First-principles data

formula & space group & theory & remark & effective mass of electrons [m_e] \\
\hline
KNaZn2As2 & P-3m1 & SOGGA & - & 0.05 \\
RbAgCl2 & P4/nmm & LDA & - & 0.33 \\
InGa₃P₃Sb & P3m1, No. 156 & HSE06 & - & 0.17 \\
SnPbSi₂Se₆ & P312, No. 149 & r²SCAN+rVV10 & doubtful: the gap is so narrow that the bands may be inverted & 0.41 \\
Zn₃STeSe & Cc, No. 9 & optB86b-vdW & - & 0.11 \\
Si₅GeP₆ & Cm, No. 8 & HSE06+D3(BJ) & doubtful & 0.34 \\
BaAu₂SnTe₄ & I222, No. 23 & HSE06 & - & 0.31 \\
perovskite magnesium metagermanate & Pnma, No. 62 & r²SCAN & - & 0.40 \\
Rb2PbZnF6 & Fm-3m & r²SCAN+rVV10 & - & 0.75 \\
CuGa₂AsS₂ & I4̄m2, No. 119 & HISS & - & 0.19 \\
InAlSe₂ & Cc, No. 9 & GGA-PBEsol & doubtful: it relaxed to a cell whose proportions differ from the given one's by over 8% & 0.27 \\
B₆SbP₅ & P31m, No. 157 & GGA-PBEsol & - & 0.38 \\